First-principles data

Compound; Symmetry; Case; Method; Result
BrHfIN2Zr; #11; C on the N site (CN); the study of a defect (r2SCAN+rVV10, along one configuration coordinate); "defect's Huang-Rhys factor 9.7; room-temperature width of the acceptor's emission band 0.43 eV"
MgZn3As3; Imm2; -; r²SCAN; "shear modulus 27 GPa; Young's modulus 70 GPa"